Computed values

HSE06-D3(BJ)//r2SCAN+rVV10 predicts that the reaction As4(g) → As4* (adsorption of a growth species) on clean (001) surface of germanium with 2×1 periodicity (slab model with a 2.56 nm² lateral cell) (remark: not checked against measurements) has a ΔE_ads (negative when energetically favorable) of -1.74 eV. ωB97M-V//r2SCAN+rVV10 gives AlMe2Cl adsorbed on GaN(0001), with H on three in four of the top Ga atoms (adsorbed without dissociation, 0.95/nm²) (remark: not checked against measurements; the slab has an unscreened polarization field; a bond of the surface opens) an adsorption energy with respect to 1/2 (AlMe2Cl)2(g) of -1.22 eV. rev-vdW-DF2 on r2SCAN+rVV10 geometries predicts that one He atom on free-standing monolayer h-BN with a four-atom hole (one N and its three neighbours) whose 6 rim atoms are replaced by O (remark: r2SCAN+rVV10 missed its lab check on the few such cases measured) has an energy of physisorption (negative if energetically favourable) of -0.026 eV. ωB97M-V//r2SCAN+rVV10 predicts that AlCl3 adsorbed on bare α-Al2O3(0001) (coverage 0.73 per nm², intact) (remark: not checked against measurements) has a ΔE_ads relative to ½ Al2Cl6(g) of -4.98 eV. HSE06-D3(BJ) on r2SCAN+rVV10 geometries gives one H2O molecule on free-standing pristine monolayer InSe (remark: r2SCAN+rVV10 missed its lab check on the few such cases measured) an energy of physisorption (negative if energetically favourable) of -0.166 eV. ωB97M-V//r2SCAN+rVV10 gives AlMe2Cl adsorbed on hydroxylated rutile SnO2(110), with 4.7 terminal OH and 4.7 bridging OH per nm² (adsorbed without dissociation, 0.78/nm²) (remark: not checked against measurements; depends on the slab's thickness; at best metastable, as a reacted form is lower in r2SCAN+rVV10; a bond of the surface opens) an adsorption energy with respect to 1/2 (AlMe2Cl)2(g) of -1.18 eV. RPBE-D3(0) on r2SCAN+rVV10 geometries gives one He atom on free-standing monolayer 1H-MoS2 with one Mo vacancy (remark: r2SCAN+rVV10 missed its lab check on the few such cases measured) an energy of physisorption (negative if energetically favourable) of -0.021 eV and an E_ads at the in-pore minimum (free-gas reference, negative if exothermic) of 0.77 eV. rev-vdW-DF2 on r2SCAN+rVV10 geometries gives one Ne atom on free-standing monolayer h-BN with a single B vacancy (remark: r2SCAN+rVV10 missed its lab check on the few such cases measured) an energy of physisorption (negative if energetically favourable) of -0.039 eV. r2SCAN+rVV10 on rescaled rev-vdW-DF2 geometries gives the surface-bound Cl atom on a slab of NiAl(110) with Al and Ni in the top layer (Cl areal density 1.4 nm⁻², minimum-energy site) (remark: the same calculation in rev-vdW-DF2 missed its lab check on pure metals) an adsorption energy (Cl taken from gaseous HCl minus ½ H2, negative if exothermic) of -1.14 eV. HSE06-D3//r2SCAN+rVV10 gives BH3 adsorbed on Si0.5Ge0.5(100)-(2×1), with one H on each dimer atom (coverage 0.82 per nm², intact) (remark: not checked against measurements; one random arrangement of the alloy) a ΔE_ads relative to ½ B2H6(g) of 0.13 eV. rev-vdW-DF2//r2SCAN+rVV10 gives the reaction GaCH3(g) → GaCH3* (adsorption of a growth species) on H-covered InP(001)-2×2 (one H on each dimer, 1.39 nm² cell) (remark: not checked against measurements) a ΔE_ads (negative when energetically favorable) of -0.81 eV. ωB97M-V//r2SCAN+rVV10 gives AlCl3 at the α-quartz SiO2(0001) surface, F density 9.7 per nm² (adsorbed without dissociation, 0.70/nm²) (remark: not checked against measurements) a ΔE_ads relative to ½ Al2Cl6(g) of 0.01 eV. HSE06-D3(BJ) on r2SCAN+rVV10 geometries gives one NH3 molecule on free-standing monolayer h-BN with a ten-atom hole (two fused rings) whose 8 rim atoms each carry one H (the relaxed defect's two sides differ, and one is called the upper) (remark: r2SCAN+rVV10 missed its lab check on the few such cases measured) an adsorption energy (in its physisorption well on the upper side, negative if bound) of -0.290 eV. ωB97M-V//r2SCAN+rVV10 predicts that BH3 adsorbed on hydroxylated monoclinic ZrO2(-111), with 4.5 bridging OH per nm² (coverage 0.75 per nm², intact) (remark: not checked against measurements; a bond of the surface opens) has a ΔE_ads relative to ½ B2H6(g) of -1.21 eV. rev-vdW-DF2 predicts that atomic Cl on the Al-terminated θ-CuAl2(001) surface (Cl areal density 1.4 nm⁻², minimum-energy site) (remark: this method missed its lab check on pure metals) has an adsorption energy (Cl taken from gaseous HCl minus ½ H2, negative if exothermic) of -1.58 eV. RPBE on rescaled rev-vdW-DF2 geometries gives atomic H on the Ni/Si-terminated NiSi(111) surface (axes b < a < c, 1.3 H atoms/nm², most stable site) (remark: the same calculation in rev-vdW-DF2 missed its lab check on pure metals) a ΔE_H = E(H*) − E(*) − ½ E(H2, gas) of -0.54 eV. RPBE on rescaled rev-vdW-DF2 geometries gives P(ads) on the Ir (111) facet (P areal density 1.7 nm⁻², minimum-energy site) (remark: the same calculation in rev-vdW-DF2 missed its lab check on pure metals) a P adsorbate formation energy relative to PH3(g) less 3/2 H2(g) (negative means exothermic) of -1.93 eV. HSE06-D3//r2SCAN+rVV10 predicts that AlMe3 adsorbed on hydroxylated hexagonal La2O3(0001), with 10.0 OH per nm² (adsorbed without dissociation, 0.83/nm²) (remark: not checked against measurements; one of several forms of this termination; the surface is metastable, as it has a lower form; a bond of the surface opens) has a binding energy relative to ½ Al2Me6(g) (negative = more stable than the free dimer) of -1.88 eV. r2SCAN+rVV10 predicts that one HF molecule on free-standing monolayer 1H-MoS2 with one Mo vacancy (remark: r2SCAN+rVV10 missed its lab check on the few such cases measured) has an energy of physisorption (negative if energetically favourable) of -0.281 eV. rev-vdW-DF2//r2SCAN+rVV10 gives the reaction As2(g) → As2* (adsorption of a growth species) on H-passivated GaP(001) 2×2 surface (one H on each dimer, 1.18 nm² cell) (remark: not checked against measurements) an adsorption energy (negative if bound) of -0.57 eV. HSE06-D3(BJ)//r2SCAN+rVV10 predicts that the reaction GaCl(g) → GaCl* (adsorption of a growth species) on clean InN(0001)-(2×2) with In adatoms (slab model with a 1.30 nm² lateral cell) (remark: not checked against measurements; a bond of the slab itself opens; includes a rearrangement of the surface) has a ΔE_ads (negative when energetically favorable) of -2.23 eV. rev-vdW-DF2 predicts that atomic N on the stepped Mo(321) surface (N areal density 1.8 nm⁻², minimum-energy site) (remark: this method missed its lab check on pure metals) has a N adsorbate formation energy relative to NH3(g) less 3/2 H2(g) (negative means exothermic) of -0.80 eV. r2SCAN+rVV10 gives AlCl3 adsorbed on AlN(0001), with NH2 on three in four of the top Al atoms and NH3 on the rest (coverage 1.00 per nm², intact) (remark: not checked against measurements; the slab has an unscreened polarization field) a ΔE_ads relative to ½ Al2Cl6(g) of -1.81 eV. HSE06-D3//r2SCAN+rVV10 predicts that BH3 adsorbate on non-crystalline HfO2 with an areal density of 6.7 OH groups per nm² (adsorbed without dissociation, 0.84/nm²) (remark: not checked against measurements; one small patch, and a learned potential made the glass) has a ΔE_ads relative to ½ B2H6(g) of -0.93 eV.